First-principles data

diamond-cubic Ge (Fd-3m), N on Ge's site next to a vacancy of Ge, at the measured lattice, charge 0, spin 1/2, about Cs symmetry, nucleus: Ge with 3 Ge at 2.45 to 2.47 Å, with the most spin by PBEsol on HSE06 geometries (remark: probably depends on the cell's size; sensitive to the k-mesh) → net spin on the atom (in its Voronoi cell) 0.218 electrons
alpha-quartz silica (P3₂21, trigonal), Ir_Si, charge -1, spin 1, about C2 symmetry, nucleus: O with 1 Si at 1.60 Å and 1 Ir at 1.94 Å, 1.94 Å from the atom with the most spin, mean of 2 alike by r2SCAN on HSE06 geometries (remark: the sign means little, as η is near 1) → quadrupole coupling eQVzz/h of ¹⁷O 4.49 MHz
monoclinic (P21/c) Hf0.5Zr0.5O2 with Mg on 3.12% of the cation sites and Ta on 6.25% of the cation sites, stress-free, one quasi-random Zr15Hf14Ta2MgO64 cell by r²SCAN (remark: not checked against measurements) → shortest edge of the pseudocubic cell 5.119 Å, middle edge of the pseudocubic cell 5.188 Å, longest edge of the pseudocubic cell 5.305 Å
formation of CuHBrCl from CuCl and HBr by gas-phase oxidative addition by ωB97X-D3(BJ) (remark: a species has a lower, rearranged form; a species is a high-lying triplet, not what would really form) → Hirshfeld charge on the Cu in the product 0.44 e
clean Al(111), W atom (in F4W; bonded to 4 F, and to Al of the surface) of the adsorbed product of the step WF5* → WF4* + F* (earlier: WF6 dissociates at its bond to F), adsorbed at an areal density of 0.91/nm² by r2SCAN on r2SCAN+rVV10 geometries (remark: not fully relaxed in its magnetic state; may be in another magnetic state; the product may have lower forms) → Bader charge of W (ground state) 0.29 e, Bader charge of W (with the core hole, counting its charge) 0.20 e, local spin moment of W (ground state) 0.06 μB, local spin moment of W (with the core hole) 1.20 μB, adsorbate's gain of Bader electrons with the core hole (which overstates the charge transfer) 1.03
hexagonal vanadium disilicide (P6₂22, hexagonal), freestanding 2.32-nm-thick (0001)-oriented thin film, 11-layer slab by PBEsol on rescaled r2SCAN geometries (remark: this method missed its lab check on elements' work functions) → work function 4.16 eV
zinc-blende gallium phosphide (F4̄3m, cubic), Geᵢ, at the energy minimum of the migration path by PBEsol (remark: a rival form or path lies close; not checked against measurements) → relaxation volume (charge +2, Fermi level at the valence band top) 25.1 Å³, relaxation volume (charge +2, Fermi level at the conduction band bottom) 18.3 Å³
beta-silicon nitride (P6₃/m, hexagonal), B_Si, charge-neutral, 1 unpaired spin by PBEsol (remark: sensitive to a small gap between the defect's levels) → on-site force constant of B (softest direction) 14.1 eV/Å², on-site force constant of B (intermediate direction) 21.4 eV/Å², on-site force constant of B (stiffest direction) 21.7 eV/Å²
bare C54-TiSi2(001), C atom (bonded to 3 H and Zn, and to Ti of the surface; one of 2 alike) of intact adsorbed ZnMe2, coverage 0.64 per nm² by PBEsol ΔSCF on r2SCAN+rVV10 geometries (remark: not checked against measurements; the thin slab distorts; the surface is metastable, as it has a lower form) → core-level C 1s binding-energy shift (relative to C bonded to 3 H and Zn in gaseous ZnMe2, after adding the adsorbate-free surface's work function) -1.82 eV
first transition state in the aqueous cleavage of the Ge-Cl bond of Ge(OH)3-Cl by HCl, 3 further explicit waters, etchant at 1 mol/L, its parts already together, associative path; at this point: Ge-Cl forms by ωB97M-V/SMD//B3LYP-D4 → Ge-Cl Wiberg bond order (bond to the leaving group) 0.79, intrinsic atomic orbital charge on the central Ge 1.54 e, intrinsic atomic orbital charge on the leaving Cl -0.39 e, Ge-Cl Wiberg bond order (forming bond) 0.28
threefold-coordinated C atom on a top-layer Si site (three C neighbors, one dangling bond) near the polar 4H-SiC/SiO₂ interface in model 4, 0.9 Å into the 4H-SiC from interface 1, the Si face, (0001), of 4H-SiC against SiO2, total charge 0, reaction: C-Cl + H2O → C-OH + HCl by RPBE (remark: one path at one site in one model; an end point may not be fully relaxed; the path dips below its start; not checked against measurements) → forward barrier 2.30 eV, reaction energy (final less initial state) 0.14 eV
fluorinated α-Al₂O₃(0001), θ(F) = 15.3 nm⁻², ligand transfer F* + GaCl3 → Cl* + GaFCl2, which hands Cl to a top Al atom (originally bonded to 3 O and 3 F), surface unit cell of 1.37 nm² by rev-vdW-DF2//r2SCAN+rVV10 (remark: r2SCAN+rVV10 missed its lab check on barriers; a surface atom is also pulled from its site; the product has a lower form) → overall barrier (largest rise from any state to a later one, desorption included) 3.16 eV